Calculated properties

a-HfO₂ with a surface OH coverage of 6.7 per nm², reaction O-[C2H6ClSi]* + Hf(NMe2)4 → O-Hf(NMe2)3* + [C2H6ClSi]NMe2 (Hf(NMe2)4 = tetrakis(dimethylamido)hafnium) at a full inhibitor layer of dichlorodimethylsilane (bound by SiMe2Cl2 + H* → SiC2H6Cl* + HCl; 3.3 per nm²), slab cell with a surface area of 1.19 nm² by HSE06-D3(BJ)//r²SCAN+rVV10 (remark: not checked against measurements; a higher saddle may lie on the way; an unconfirmed saddle; one patch of a glass that a learned potential made) → transition-state energy (relative to the separated reactants) 0.86 eV, activation barrier (from the adsorbed state) 1.64 eV